Simulation summary

Task: estimate the r²SCAN result for a (111)-oriented cubic Cr4MnCuSe8 surface (F-43m, #216) (terminated by a half-occupied layer of Cr over Cu).
Answer: work function Φ 4.89 eV

Task: estimate the r²SCAN result for the (100) surface of Sc2Mo3Si4 (Pnma) (ending in Mo3Si2 over Si).
Answer: work function Φ 4.53 eV

Q: What does r2SCAN+rVV10 give for a (001)-oriented monoclinic AuPd5Ba12 surface (C2/m, #12) (terminated by 3 Ba over Pd2Au)?
A: The work function Φ is 2.53 eV.

Task: estimate the r²SCAN result for the (001) surface of YMnGe (Pnma) (ending in half a plane of Mn over half a plane of Mn and Ge).
Answer: work function Φ 3.67 eV

Q: What does r²SCAN give for a (101)-oriented orthorhombic Ga3PtY4 surface (Imm2, #44) (terminated by Y over Ga, Y and Pt)?
A: The work function Φ is 2.89 eV.

Task: estimate the r²SCAN result for a (100)-oriented orthorhombic MoTi2C3 surface (Pnma, #62) (terminated by MoC (out of MoTi2C3) over Ti2C2 (out of MoTi2C3), MoTi2C3 and MoTi2C3).
Answer: work function Φ 4.10 eV

Task: estimate the r²SCAN result for a (011)-oriented orthorhombic Pt3B surface (Imm2, #44) (terminated by Pt over Pt and B).
Answer: work function Φ 5.34 eV

Task: estimate the r²SCAN result for a (001)-oriented tetragonal NiLaSi surface (I41md, #109) (terminated by Ni over Si).
Answer: work function Φ 4.37 eV